At the DFT-r2SCAN level, Co3Fe5 (R-3m) shows an elastic constant (C11) of 391 GPa, an elastic constant (C12) of 128 GPa, an elastic constant (C13) of 104 GPa, an elastic constant (C33) of 396 GPa, an elastic constant (C44) of 107 GPa and an elastic constant (C14) of -29.0 GPa.
According to r2SCAN+U, FeLiSi2O6 (P21/c) has a formation energy of -2.68 eV per atom.
At the DFT-r2SCAN level, Pd2AgBi (Fm-3m) shows a plasma frequency of 5.92 eV, a rms Fermi velocity of 8.43 ×10⁵ m/s and a resistivity times mean free path of 11.9 ×10⁻¹⁶ Ω m².
According to DFT-r2SCAN, CaMgAmNbO6 (Pc) has a mean Bader basin volume (Ca) of 11.6 Å³, a mean Bader basin volume (Mg) of 4.5 Å³, a mean Bader basin volume (Am) of 16.9 Å³, a mean Bader basin volume (Nb) of 8.7 Å³ and a mean Bader basin volume (O) of 13.2 Å³.
At the DFT-r2SCAN level, OsNa4H6 (R-3c) shows an electron effective mass of 0.68 electron masses.
According to DFT-r2SCAN, Co2Ni (P-3m1) has a magnetisation of 1.57 T and a spin polarisation at Fermi level of -68 %.
At the DFT-r2SCAN level, ZrIrAl5 (P4/mmm) shows an electrons per atom (filled shells, Zr 4d) of 3.5, a band centre from the Fermi level (filled shells, Zr 4d) of -2.74 eV, an electrons per atom (filled shells, Ir 5d) of 8.3, a band centre from the Fermi level (filled shells, Ir 5d) of -4.01 eV, an electrons per atom (filled shells, Al 3p) of 2.1 and a band centre from the Fermi level (filled shells, Al 3p) of -4.08 eV.
At the DFT-r2SCAN level, Hf3NbC4 (Cmmm) shows a plasma frequency of 5.31 eV, a rms Fermi velocity of 8.29 ×10⁵ m/s, a resistivity times mean free path of 14.6 ×10⁻¹⁶ Ω m², a lowest plasma frequency of 5.20 eV, a highest plasma frequency of 5.43 eV and a resistivity times mean free path along best axis of 14.1 ×10⁻¹⁶ Ω m².
According to DFT-r2SCAN, GaNa5Ge2 (P21/m) has a bulk over shear modulus of 1.74, a longitudinal sound speed of 3.83 km/s, a transverse sound speed of 2.19 km/s, a mean sound speed of 2.43 km/s, a Debye temperature of 243 K and a minimum lattice thermal conductivity of 0.52 W/(m K).
According to DFT-r2SCAN, InAgGeS4 (I-4) has a formation energy of -0.51 eV per atom.
At the DFT-HSE06 level, Na3Pm2B3O9 (Amm2) (remark: 4f levels left out) shows a calculated least direct gap of 5.52 eV.
At the r2SCAN+U level, PbVP2O8 (C2/m) shows an energy above hull of 0.0 meV/atom, a density of 4.82 g/cm³ and a formation energy with spin-orbit coupling of -2.356 eV/atom.